* PtNi$_{3}$Si$_{4}$ (R3), aluminum dopant on a silicon site ($\mathrm{Al_{Si}}$) (next to 6 Ni, 1 Pt and 6 Si), 25% Al: DFT-PBEsol density of states within about 0.4 eV of the Fermi level 0.290 states/eV per atom